First-principles data

Lu2AlGaW2O12 (P-3, trigonal) / r2SCAN+D3(BJ)-ATM / calculated Eg 3.83 eV
Ta8CoSi3 (P422) / HSE06 / calculated Eg 0.00 eV
Cd8SeTe7 (P-42m, tetragonal), on the lattice of Hg8SeTe7 / HSE06 / calculated Eg 1.54 eV
YTlSe2 (P63/mmc), +1% biaxial strain in the (0001) plane / DD-PBE0 / calculated Eg 1.91 eV
AlB2-type NbB2 (P6/mmm), -0.8% biaxial strain in the (10-10) plane / MS2 / calculated Eg 0.00 eV [experiment: unstrained NbB2 (AlB2 type, P6/mmm): band gap 0 eV (a metal, no gap)]
PtS (P42/m) / HSE06 / calculated Eg 1.24 eV [experiment: PtS (P42/mmc): optical gap 0.8 eV (298 K)]
TiIrMgAl (F-43m, cubic) / rVV10 / calculated Eg 0.87 eV
MgZnS2 (P-4m2, tetragonal), -1% biaxial strain in the (001) plane / HSE06 / calculated Eg 3.73 eV
HfTaW2C4 (Cmmm, orthorhombic) / HSE06 / calculated Eg 0.00 eV
SrIn2O4 (Pnma), +1.2% uniaxial strain along [001] / optB88-vdW / calculated Eg 1.97 eV [experiment: unstrained SrIn2O4 (tunnel structure, Pnma): band gap 3.6 eV]
Na2AuCl (Fm-3m, cubic) / HSE06 / calculated Eg 2.14 eV
TiGe3C4 (P3m1, trigonal), on the lattice of TiSi3C4 / HISS / calculated Eg 1.57 eV
Y2La2ON3 (Pm, monoclinic) / HSE06 / calculated Eg 0.00 eV
chalcopyrite AgInS2 (I-42d), -1% uniaxial strain along [100] / mTASK / calculated Eg 1.76 eV [experiment: unstrained AgInS2 (chalcopyrite, I-42d): band gap 1.9 eV (direct, at unspecified low temperature, electroreflectance)]
Ir2MgGa (Fm-3m, cubic) / PBEsol / calculated Eg 0.00 eV
In2P2S2Te5Se (P1, triclinic) / HSE06 / calculated Eg 1.43 eV
TaMoS3Te (P3m1, trigonal) / optB86b-vdW / calculated Eg 0.00 eV
La2CCl2 (P-3m1, trigonal) / LDA / calculated Eg 0.41 eV
Ti4S5Se3 (Pm, monoclinic), on the lattice of Zr4S5Se3 / HSE06 (remark: doubtful: a control may not isolate what it is meant to, or may not be quite as described) / calculated Eg 1.06 eV
Rb2Mg2AsSb (P4mm, tetragonal) / PBEsol / calculated Eg 0.96 eV
LaGdY2Bi2 (C2/m) / PBEsol / calculated Eg 0.00 eV
ZrSnBr8 (P2, monoclinic) / B3LYP+SOC / calculated Eg 3.03 eV
SnPtS2Se2 (C2/m, monoclinic), +1.6% uniaxial strain along [001], other dimensions held / rVV10 / calculated Eg 0.17 eV
Hf4TaW3Si4 (I-42m), -2.25% biaxial strain in the (001) plane / HISS / calculated Eg 0.00 eV
ZrVI6 (P-31m) / revPBE0 (remark: not the ground state) / calculated Eg 2.32 eV
CdHOBr (P6_3mc, hexagonal), +3% biaxial strain in the (0001) plane / HSE06 / calculated Eg 2.93 eV
Mg3HgSe4 (Cmmm, orthorhombic) / HSE06 / calculated Eg 0.41 eV
TiMo2SiC4 (P3m1, trigonal) / BLYP / calculated Eg 0.00 eV
LiCo2Ge (I4/mmm, tetragonal) / HSE06 / calculated Eg 0.00 eV
Cd4MgZnSe5Te (Cm) / PBEsol / calculated Eg 0.66 eV
KMgZnBO3Br2 (R3, rhombohedral) / mBEEF / calculated Eg 4.96 eV
V2NbFe (P4/mmm, tetragonal) / PBEsol / calculated Eg 0.00 eV